Simulation summary

LaCuOTe (P4/nmm) | r2SCAN with independent particles and HSE06's gap | spread of the absorption onset energy E$_{onset}$ between polarisations: 0.78 eV | ε$_∞$ (IPA): 7.51 | maximum theoretical power conversion efficiency (PCE) of a solar absorber layer 500 nm thick: 13.9 % | α(589 nm): 0.00 per μm
TiO2 (P-3m1) | DD-RSH-CAM | calculated lowest direct band-to-band transition energy minus band gap in DD-RSH-CAM: 0.28 eV
Ga$_8$GeO$_{14}$ (No. 26) | r2SCAN | magnetization M: 0.0 μB/atom
RbCuZrTe3 (P21/m) | r2SCAN | formation enthalpy: -1.0 eV per atom
Ca$_2$P$_2$Sr (No. 164) | r2SCAN | a-axis lattice thermal conductivity at 300 K (r2SCAN, phonon BTE): 4.50 W/mK | lattice thermal cond. κ$_{latt}$ ∥ b (T = 300 K, r2SCAN, Boltzmann eq.): 4.50 W/mK | κ$_{ph}$ ∥ c (300 K, BTE, r2SCAN): 3.72 W/mK | Λ at κ$_{cum}$/κ$_L$ = 0.5 (r2SCAN phonon BTE, 300 K): 34.9 nm | mean κ$_{lat}$ at 300 K with no phonon–isotope scattering (r2SCAN phonon BTE): 4.26 W/mK | four-phonon contribution to the total scattering rate of heat-carrying phonons at 300 K (BTE, r2SCAN): 7.4 %
Rh (No. 225), spin-orbit: if heavy | linear response in r2SCAN | electron-phonon coupling strength: 0.414; vs observed: electron–phonon coupling constant = 0.27 (empirical, from tunnelling, Tc and specific heat)
NiSe$_7$Ta$_2$ (No. 12), (401) face, spin polarisation off | r2SCAN+rVV10 | vacuum work function: 5.3 eV
AlCZr$_2$ MAX phase, compare: mixture | RPBE | volume calculated with the RPBE functional: 17.72 Å³/atom | RPBE formation energy: -0.659 eV per atom
KNb$_2$O$_6$Sr (No. 123) | r2SCAN, from the Fermi surface | ⟨ω$_p$⟩: 3.71 eV
Bi$_2$Sr$_2$Te$_5$ (No. 164) | HSE06 | calculated electronic band gap: 1.1 eV
CN$_3$Sn$_4$Zr$_8$ (No. 164) | r2SCAN | spectral bandwidth of optical hyperbolicity: 0.00 eV | chroma C*: 3 | L* colour parameter: 76.9 | CIELAB red–green component: -2 | b* value: -3 | lowest principal plasma energy: 2.28 eV
AgZn2GaO4 (I-42m), (101) surface | r2SCAN | E$_{vac}$ − E$_{VBM}$: 5.9 eV